[BEEF-vdW, on RPBE's structures] (210) NiPdSi surface (space group #62), slab: large: adsorption energy ΔE_C calculated with the BEEF-vdW functional = 3.17 eV, adsorption energy ΔE_O calculated with the BEEF-vdW functional = -0.05 eV, difference in adsorption energies ΔE_ads(C) − ΔE_ads(O) at the BEEF-vdW level = 3.22 eV
[BEEF-vdW, on RPBE's structures] (010) NiRhSb2 surface (space group #58), slab: large: adsorption energy ΔE_C calculated with the BEEF-vdW functional = 3.59 eV, CH3 adsorption energy (BEEF-vdW) = 0.81 eV, ΔΔE_ads(C − CH3) from DFT with BEEF-vdW = 2.78 eV
[BEEF-vdW, on RPBE's structures] (101) NiRhGe2 surface (space group #31), slab: large: adsorption energy ΔE_C calculated with the BEEF-vdW functional = 2.87 eV, CH3 adsorption energy (BEEF-vdW) = 0.19 eV, ΔΔE_ads(C − CH3) from DFT with BEEF-vdW = 2.68 eV
[BEEF-vdW, on RPBE's structures] (0001) Ta3Pt3WSe6S8 surface (space group #147): adsorption energy ΔE_C calculated with the BEEF-vdW functional = 4.49 eV, CH3 adsorption energy (BEEF-vdW) = 0.54 eV, ΔΔE_ads(C − CH3) from DFT with BEEF-vdW = 3.95 eV
[BEEF-vdW, on RPBE's structures] (0001) Ni6Ag3Cd2In13 surface (space group #164) (remark: relaxed again to a volume 8% larger than its try's): adsorption energy ΔE_C calculated with the BEEF-vdW functional = 4.50 eV, CH3 adsorption energy (BEEF-vdW) = 1.29 eV, ΔΔE_ads(C − CH3) from DFT with BEEF-vdW = 3.21 eV
[BEEF-vdW, on RPBE's structures] (112) TaNi2Pd surface (space group #139), slab: large: adsorption energy ΔE_C calculated with the BEEF-vdW functional = 1.94 eV, adsorption energy ΔE_O calculated with the BEEF-vdW functional = -1.35 eV, difference in adsorption energies ΔE_ads(C) − ΔE_ads(O) at the BEEF-vdW level = 3.28 eV